According to DFT (r2SCAN), Ru5Si3 in Pbam (spin-orbit: if heavy) has an ω_log (r2SCAN, with any SOC correction) of 16.1 meV, a clean-limit London penetration depth (r2SCAN, with any spin-orbit correction) of 84 nm, an intrinsic coherence length ξ_0 (r²SCAN, SOC-corrected where applicable) of 43 nm, a relative spread of the superconducting gap over the Fermi surface (r2SCAN, with any SOC correction) of 36 % and an electron–phonon coupling constant times mean square phonon energy (r2SCAN, including any spin–orbit correction) of 322 meV². At the DFT (r2SCAN) level, NaMgB4 in P6/mmm (spin-orbit: if heavy) shows an ω_log (r2SCAN, with any SOC correction) of 57.6 meV, a clean-limit London penetration depth (r2SCAN, with any spin-orbit correction) of 45 nm, an intrinsic coherence length ξ_0 (r²SCAN, SOC-corrected where applicable) of 28 nm, a relative spread of the superconducting gap over the Fermi surface (r2SCAN, with any SOC correction) of 167 % and an electron–phonon coupling constant times mean square phonon energy (r2SCAN, including any spin–orbit correction) of 2946 meV². According to DFT (r2SCAN), Zn2LiGeO4 in I-42m (spin-orbit: if heavy) has an ω_log (r2SCAN, with any SOC correction) of 29.9 meV, a clean-limit London penetration depth (r2SCAN, with any spin-orbit correction) of 74 nm, an intrinsic coherence length ξ_0 (r²SCAN, SOC-corrected where applicable) of 65 nm, a relative spread of the superconducting gap over the Fermi surface (r2SCAN, with any SOC correction) of 14 % and an electron–phonon coupling constant times mean square phonon energy (r2SCAN, including any spin–orbit correction) of 858 meV². According to DFT (r2SCAN), Nb5P3 in I4/mcm (spin-orbit: if heavy) has an ω_log (r2SCAN, with any SOC correction) of 16.2 meV, a clean-limit London penetration depth (r2SCAN, with any spin-orbit correction) of 92 nm, an intrinsic coherence length ξ_0 (r²SCAN, SOC-corrected where applicable) of 11 nm, a relative spread of the superconducting gap over the Fermi surface (r2SCAN, with any SOC correction) of 19 % and an electron–phonon coupling constant times mean square phonon energy (r2SCAN, including any spin–orbit correction) of 511 meV².